DFT results

Compound; Case; Theory; Remark; log₁₀(k_−1/s⁻¹), reverse step, per site with θ = 1 for each reacting adsorbate, T = 300 °C
splitting of Al(CH3)3F* into co-products Al(CH3)2F* and CH3* on the (321) face of molybdenum; -; harmonic transition-state theory on r²SCAN+rVV10//rev-vdW-DF2; "the same calculation in rev-vdW-DF2 missed its lab check on barriers; the barrier may be far too high, as the path may not begin at the reactant's lowest pose; the path may not begin at the reactant's pose"; -2.5
the reaction CO2* → CO* + O* on Ru(0001) precovered with 9.8 CO per nm²; 1.02 nm² cell; harmonic transition-state theory on RPBE//rev-vdW-DF2; the barrier may be too high, as the path starts above the reactants' lowest state; 1.2